## Co5MnSe8 (F-43m)
DFT (r2SCAN) results
energy above the convex hull: 18 meV/atom
atomisation energy per atom: 3.77 eV/atom
density: 6.36 g/cm^3

## Fe2TiAl (P4/mmm)
DFT (r2SCAN) results
average atomic basin volume of iron from Bader analysis: 17.2 Å3
average atomic basin volume of titanium from Bader analysis: 10.1 Å3
average atomic basin volume of aluminum from Bader analysis: 7.9 Å3

## rhombohedral Sn4Au2Pd (R-3m)
DFT (r2SCAN) results
Im ε_inter at ħω = 0.5 eV: 75
Im ε_inter at ħω = 0.75 eV: 54
Im ε_inter at ħω = 1 eV: 57
Im ε_inter at ħω = 1.25 eV: 33
Im ε_inter at ħω = 1.5 eV: 26
Im ε_inter at ħω = 2 eV: 24

## Hf2Co5B4 (Fmmm)
DFT (r2SCAN) results
volume: 10.3 Å3/atom

## cubic NpMgK2O6 (Fm-3m)
DFT (r2SCAN) results
maximum oxygen nuclear quadrupole resonance (NQR) frequency: 0.724 MHz

## monoclinic SnMgGe2O6 (C2/c)
r²SCAN shifted to the HSE06 gap results
photon energy hν at the 1 per micron onset of direct absorption: 3.22 eV
computed absorption threshold measured from the band-gap energy: 0.17 eV
photon energy hν at the 10 per micron onset of direct absorption: 3.81 eV
linear absorption coefficient (direct transitions, 589 nm): 0.00 per μm
theoretical maximum power conversion efficiency of a 0.5 μm thick solar cell from direct absorption: 2.5 %

## KNaY2F8 (Pmmm)
DFT (r2SCAN) results
electron effective mass: 0.71 m0

## monoclinic Ga5Cu2La5 (C2/m)
DFT (r2SCAN) results
real part ε_1 of the complex permittivity for 633 nm light: -3.0
imaginary permittivity ε″ at 633 nm: 17

## hexagonal Pt2ScB (P6_222)
DFT (r2SCAN) results
L*: 75
CIE a*: 1
b* coordinate in CIELAB colour space: 6
metric chroma C*_ab: 6

## monoclinic TlK2Rb3Cl6 (C2/m)
r²SCAN+rVV10 results
c-axis hole mass m_h,c: 4.1 m0
hole effective mass along b: 4.2 m0

## monoclinic Ga4Y3Si2 (C2/m)
DFT (r2SCAN) results
intraband plasma frequency: 3.86 eV
Fermi velocity v_F (rms): 6.89 ×10⁵ m/s
λ × ρ_0: 23.7 ×10⁻¹⁶ Ω m²
ω_p,min: 3.32 eV
Drude plasma energy (maximum over directions): 4.13 eV
resistivity × MFP along the best axis: 21.3 ×10⁻¹⁶ Ω m²

## orthorhombic Zn4AgPt3 (Pmmm)
DFT (r2SCAN) results
mean Bader charge on platinum atoms: -0.76 e
mean Bader charge on silver atoms: -0.14 e
mean Bader charge on zinc atoms: 0.60 e

## BaLa2BeS5 (P21/c)
DFT (r2SCAN) results
occupied S 3p band center relative to the valence band maximum: -1.98 eV

## K2Be3Mn2F12 (P213)
r²SCAN+U results
electron effective mass: 0.64 m0

## orthorhombic CrGdON (Pca2_1)
r²SCAN shifted to the HSE06 gap results
refractive index at 589 nm for light polarized along a: 3.85
b-axis refractive index at 589 nm: 4.15
refractive index n_c at 589 nm: 4.97

## orthorhombic PdBaP2O7 (Pnma)
DFT (r2SCAN) results
modulus of rigidity: 22.3 GPa
Young's modulus (Y): 54.7 GPa
Poisson's ratio: 0.23
density: 4.32 g/cm^3
bulk modulus under hydrostatic loading: 30.6 GPa
universal elastic anisotropy index: 0.91

## La4SnS3 (I4/mmm)
r²SCAN+rVV10 results
number of 5d electrons per lanthanum atom in filled states: 2.0
number of 4f electrons per lanthanum atom in filled states: 0.2
DOS-weighted average of E − E_F over occupied La 4f states: -2.26 eV
number of 5s electrons per tin atom in filled states: 1.3
DOS-weighted average of E − E_F over occupied Sn 5s states: -7.17 eV
number of 5p electrons per tin atom in filled states: 2.8

## trigonal CrMnYO6 (P-31c)
r²SCAN + spin-orbit coupling results
orbital moment μ_L of Mn for spins parallel to the c axis: -0.015 μ_B
orbital moment μ_L of Cr for spins parallel to the c axis: -0.014 μ_B
orbital magnetic moment of manganese with spins along [1 −1 0]: -0.018 μ_B
orbital magnetic moment of chromium with spins along [1 −1 0]: -0.036 μ_B

## Re3Tc (P63/mmc)
DFT (r2SCAN) results
maximum ρλ over the transport axes: 6.79 ×10⁻¹⁶ Ω m²

## orthorhombic UICl2 (Cmcm)
r²SCAN+rVV10 results
main component V_zz of the EFG tensor at I: -25.9 ×10²¹ V/m²
I quadrupolar asymmetry parameter η_Q: 0.60
magnitude of e²qQ/h at the I site: 432 MHz
maximum iodine nuclear quadrupole resonance (NQR) frequency: 122 MHz
main component V_zz of the EFG tensor at Cl: -4.93 ×10²¹ V/m²
Cl quadrupolar asymmetry parameter η_Q: 0.36

## rhombohedral CdTl3Rb3Br8 (R-3m)
r²SCAN+rVV10 results
number of 4p electrons per rubidium atom in filled states: 6.0
occupied Rb 4p band center relative to the valence band maximum: -9.51 eV
number of 6s electrons per thallium atom in filled states: 2.0
occupied Tl 6s band center relative to the valence band maximum: -3.27 eV
number of 6p electrons per thallium atom in filled states: 0.8
number of 4d electrons per cadmium atom in filled states: 10

## Tl3MnIn3Cl8 (R-3m)
r²SCAN+U+rVV10 results
effective density of states for holes at room temperature: 1.4e+19 per cm³
valence-band separation E_v1 − E_v2 within the VBM spin channel: 0.00 eV
separation of the valence-band edges of the two spin channels: 0.13 eV

## Mg4CuAu2 (R-3m)
DFT (r2SCAN) results
average atomic basin volume of magnesium from Bader analysis: 6.5 Å3
average atomic basin volume of copper from Bader analysis: 20.7 Å3
average atomic basin volume of gold from Bader analysis: 41.1 Å3

## orthorhombic InLa3Sb (Fmmm)
r²SCAN+rVV10 results
density of states at the Fermi level with spin-orbit coupling: 0.56 per eV per atom

## orthorhombic PtNa2Te2 (Cmc2_1)
r²SCAN+rVV10 results
computed E_g^dir (with SOC): 1.33 eV

## cubic AuAgMgY (F-43m)
DFT (r2SCAN) results
heat of formation: -0.56 eV/atom

## monoclinic CrInBr3 (P2_1/c)
r²SCAN+U+rVV10 results
C44: 11.5 GPa
C55: 17.1 GPa
C66: 10.4 GPa
C15: 3.9 GPa
C25: 2.0 GPa
C35: 3.2 GPa

## Cs4CaBr6 (R-3c)
r²SCAN+rVV10 results
m* of holes parallel to the (001) plane: 13 m0
c-axis hole mass m_h,c: 19 m0

## orthorhombic CuCeBaSeS2 (Cmcm)
r²SCAN+rVV10 results
volume: 25.7 Å3/atom

## orthorhombic SnGaMgS4 (Imma)
DFT (r2SCAN) results
intraband plasma frequency: 2.92 eV
Fermi velocity v_F (rms): 5.39 ×10⁵ m/s
λ × ρ_0: 32.1 ×10⁻¹⁶ Ω m²
ω_p,min: 2.29 eV
Drude plasma energy (maximum over directions): 3.52 eV
resistivity × MFP along the best axis: 23.1 ×10⁻¹⁶ Ω m²

## monoclinic LiP4N7 (C2/c)
hybrid DFT (HSE06) results
computed smallest valence-to-conduction band separation at the same k-point: 5.23 eV
computed band gap in the presence of spin-orbit coupling: 5.22 eV

## trigonal HgGeTe (P3m1)
r²SCAN+rVV10 results
C11: 51.3 GPa
C12: 3.6 GPa
C13: 19.1 GPa
C33: 30.3 GPa
C44: 15.1 GPa
C14: -12.1 GPa